First-principles data

TaCr2S6 (C2/m) by r2SCAN+rVV10 -> ΔE_f -1.04 eV per atom
Ti3NbC3N (Amm2, orthorhombic) by OFR2 (remark: doubtful: it includes the strain energy of another functional's geometry) -> ΔE_f -1.21 eV per atom
NiPtF6 (R-3, rhombohedral) by RPA@r2SCAN -> ΔE_f -1.61 eV per atom
VGeP (P4/nmm, tetragonal) by DFT (LDA) (remark: doubtful: it includes the strain energy of another functional's geometry) -> ΔE_f -0.38 eV per atom
TiNbSnC (P-3m1, trigonal) by optB88-vdW -> ΔE_f -0.56 eV per atom
Ga4P3Sb (I-42m) by PET-OMat-S (machine-learned potential) -> ΔE_f -0.31 eV per atom
ordered Mg0.875Hg0.125O (Cmmm, orthorhombic) by WC (remark: doubtful: it includes the strain energy of another functional's geometry) -> ΔE_f -2.61 eV per atom
Ba4La2AlInO2 (I4/mmm, tetragonal) by DFT (r2SCAN) -> ΔE_f -1.31 eV per atom
ZrTi2Ru3 (P4/mmm) by optB88-vdW (remark: doubtful: it includes the strain energy of another functional's geometry) -> ΔE_f -0.70 eV per atom
DyCoSi3 (I4mm, tetragonal) by MACE-MPA-0 (machine-learned potential) -> ΔE_f -0.67 eV per atom
TaW2MoN4 (Amm2, orthorhombic) by r2SCAN+SOC -> ΔE_f -0.52 eV per atom
Cd2Be2S3Se (R3m, rhombohedral) by DFT (r2SCAN) -> ΔE_f -0.84 eV per atom